Simulation summary

crystal; space group; theory; result
wurtzite-stannite Cu2ZnSiSe4; -; DFT-PBEsol; bulk modulus 73 GPa
NiOsSb6; C2/m; DFT-PBEsol; "density 8.39 g/cm³; energy above competing phases -18 meV/atom; states at Fermi level 0.05 per eV per atom"
Y7MnIn8Te16 (0001) surface; R-3m; DFT (r2SCAN); surface energy 0.16 J/m2
In7TaSe20; P1; r2SCAN+rVV10; net magnetic moment 0.00 μB/atom
RbNi5Sb3; Cmcm; DFT (r2SCAN); net magnetic moment 0.00 μB/atom
Sc8As4Se3; C2/m; r2SCAN+rVV10; "shear modulus 55 GPa; Young's modulus 136 GPa"
Ti3InC2 MAX phase (0001) surface; -; DFT (r2SCAN); surface energy 1.82 J/m2
Hf6ON; R-3; r2SCAN+rVV10; volume 17.1 Å³/atom
Pd6CuSn2; C2/m; DFT (r2SCAN); bulk modulus 162 GPa
HgZn3O4; Pmn2_1; DD-RSH-CAM with spin-orbit coupling; theoretical excess of the least direct gap over the band gap by DD-RSH-CAM 0.00 eV
NaCuZrSe3; Pnma; a learned potential, on slabs that it relaxed and DFT didn't; "mean surface energy of the equilibrium shape, from slabs that a learned potential relaxed and DFT didn't 0.516 J/m²; share of the equilibrium shape on its main form of face, from slabs that a learned potential relaxed and DFT didn't 29 %; flatness of the equilibrium shape, from slabs that a learned potential relaxed and DFT didn't 1.51; elongation of the equilibrium shape, from slabs that a learned potential relaxed and DFT didn't 1.12; sphericity of the equilibrium shape, from slabs that a learned potential relaxed and DFT didn't 0.91"
Ti3AlB4; P-6m2; DFT-PBEsol; bulk modulus 191 GPa
Pt4Au5; I4/mmm; DFT (r2SCAN); net magnetic moment 0.00 μB/atom
AgCr7N16; Amm2; DFT (r2SCAN); "shear modulus 122 GPa; Young's modulus 291 GPa"
LiRh2Bi; Fm-3m; DFT (r2SCAN); theoretical band gap 0.00 eV
Ag2CdSiTe4; I-42m; DFT (r2SCAN); energy of the cheapest swap of two unlike atoms 0.12 eV